Formula; Case; Theory; Remark; Result
fluorinated α-Al2O3(0001) with 15.3×10¹⁴ F/cm²; reaction AlCl3* → Al vacancy + AlCl3(g) at a top Al atom (originally bonded to 3 O and 3 F), A = 1.37 nm² per surface cell; HSE06-D3(BJ)//r2SCAN+rVV10; "not checked against measurements; a state may be metastable"; E_des of the etch product 1.80 eV
Ag/1H-WSe2 monolayer with one upper-face Se monovacancy (one Ag atom, no substrate); saddle-point geometry for through-sheet diffusion; r2SCAN+rVV10; -; sheet distortion energy (E_dist) 6.07 eV
amorphous In-Ga-Zn-O (In:Ga:Zn = 3:2:1); O atom (bonded to 4 In at 2.23 to 2.33 Å), quenched structure 1, no defects; LAK on r2SCAN geometries; "such values missed their lab check; a learned potential made the glass"; ¹⁷O QCC (C_Q) -1.67 MHz
gas-phase reaction MoO2Br2 + Si(CH3)(OSiH3)3 → MoO(OSi(OSiH3)3)(CH3)Br2; "second reactant: a molecular model of a methyl; surface modeled: a low-k organosilicate"; transition-state theory with Eckart tunneling on r2SCAN-D4//ωB97X-D3(BJ) (ωB97X-V for some structures); "not checked against measurements; another of the model's groups binds in the highest saddle, which may lie too low"; "log10 rate constant (cm3 molecule-1 s-1, 100 °C, high-P limit) -35.6; log10 rate constant (cm3 molecule-1 s-1, 200 °C, high-P limit) -31.7; log10 rate constant (cm3 molecule-1 s-1, 300 °C, high-P limit) -29.1; log10 rate constant (cm3 molecule-1 s-1, 400 °C, high-P limit) -27.3"
SiMe3(OMe) adsorbed on Si(100)-(2×1), with one Cl on each dimer atom; coverage 0.85 per nm², intact; RPBE-D3//r2SCAN+rVV10; not checked against measurements; adsorption energy, negative when adsorption is favourable -0.34 eV
(101) surface of α-cristobalite SiO2 with a single-silanol density of 4.9 nm⁻²; "etch step (*O)3Hf(OH) + HF(g) → (*O)3HfF + H2O(g) (HF replacing OH; Hf in place of the reacting Si atom), 1.63 nm² slab model"; r2SCAN+rVV10; "not checked against measurements; a lower adsorbed state, with the proton already passed, may exist"; E_ads = E(surface + reactant) − E(surface) − E(reactant) -0.78 eV
gaseous MnBr(CO)3; name: bromotricarbonylmanganese; r2SCAN-D4//ωB97X-D3(BJ); not checked against measurements; "first adiabatic ionization energy 8.32 eV; vertical EA 1.94 eV; adiabatic electron affinity EA_ad 2.34 eV; anion vertical detachment energy 2.54 eV"
gas-phase reaction Rh(Me-amd)(CO)2 + NH3 → Rh(NH2)(CO)2 + HMe-amd; Me-amd: N,N'-dimethylacetamidinato; PBE0-D3(BJ); not checked against measurements; "enthalpy of reaction at 298 K 127.1 kJ mol⁻¹; reaction entropy ΔSr (298 K, 1 bar) 33 J/(mol K)"
gas-phase dissociative ionization e⁻ + InMe2Cl → InMe2 + Cl⁺ + 2 e⁻; -; ωB97M-V//ωB97X-D3(BJ); not checked against measurements; thermodynamic threshold (T = 0 K) 17.34 eV
gas-phase dissociative electron attachment e⁻ + nBuSH → CH3CH2CH2CHSH⁻ + H; parent molecule: 1-butanethiol; r2SCAN-D4//ωB97X-D3(BJ); not checked against measurements; thermodynamic threshold (T = 0 K) 3.23 eV
gaseous CrO2Cl2; name: dichlorodioxochromium; ωB97M-V//ωB97X-D3(BJ); -; "Cl 3p character of the orbital vacated on vertical ionization 92 %; O 2p character of the orbital vacated on vertical ionization 8 %; root-mean-square orbital radius r_rms of the electron removed by vertical ionization 2.1 Å"
boron-doped wurtzite AlN (16.7% of cation sites); (0001)-oriented film at -3% biaxial strain, single Al40B8N48 special quasirandom structure, lowest unconstrained polarization-switching path found for 48 formula units; LDA; not checked against measurements; ΔEsw (switching barrier) 91.1 meV per formula unit
reaction MoH(NH2)Cp2* + H* → Mo(NH2)Cp2* + H2* on Mo/N-terminated β-Mo2N(001); -; optB88-vdW//rev-vdW-DF2; "the same calculation in rev-vdW-DF2 missed its lab check; further bonds break past the saddle"; Ea relative to separately adsorbed reactants 1.19 eV
amorphous InGaZnO4 with 6.9 OH groups/nm²; "surface O atom (bonded to H and In, and to Ga of the adsorbate; 0.1 Å above the adsorbate-free surface's top heavy atom) beside reacted GaMe3 (split into C2H6Ga (on O) and CH3 (on Ga)), surface concentration Γ = 0.86 nm⁻²"; HSE06 ΔSCF on r2SCAN+rVV10 geometries; "its lab check passed, but had no case like this; one small patch, and a learned potential made the glass; the surface is metastable, as it has a lower form; other products may be lower"; "O 1s BE (vs. E_vac of the adsorbate-free surface, one-point calibration to experiment) 536.98 eV; O 1s BE shift from the substrate signal 2.45 eV"
oxygen vacancy with incorporated nitrogen near the interface between amorphous HfO2 and the amorphous In2O3 beneath it; distance from interface 1 into the amorphous HfO2: 5.4 Å; HISS; "one site in one model; a nearby site is lower; a lower state of another sort isn't counted; a lower structure may be missing; includes a wider rearrangement of the stack; not checked against measurements"; nitrogen binding energy (positive when bound, relative to the free atom) for a charge-conserving reaction at q = +2 2.93 eV
a free-standing (-111) film of 6 cation layers cut from monoclinic (P21/c) HfO2; bare, doped with 2 Gd for Hf and 1 O vacancy per 44 Å² cell, dopants in the middle layers; one-shot HSE06 on r2SCAN+rVV10 orbitals and geometries; not checked against measurements; solution energy relative to bixbyite Gd2O3 and monoclinic HfO2 0.796 eV per Gd